First-principles data

* removal of one chlorine atom from an isolated BClI molecule to leave BI: PBE0-D3(BJ)//ωB97X-D3(BJ) (remark: not checked against measurements) bond cleavage energy at 0 K 4.00 eV